DFT results

HSE06 (relaxed in HSE06) + transition-state theory with r2SCAN prefactors run on V_O defect in amorphous InGaZnO₄ generated with a cooling rate of 270 K/ps, 168-atom supercell, sample 8 (remark: a learned potential made the glass; not checked against measurements; corrected for the glass's own relaxation) finished: log10 of the defect diffusivity in cm²/s, charge +2, 100 °C = -19.3, log10 of the defect diffusivity in cm²/s, charge +2, 200 °C = -15.6, log10 of the defect diffusivity in cm²/s, charge +2, 300 °C = -13.2, log10 of the defect diffusivity in cm²/s, charge +2, 400 °C = -11.5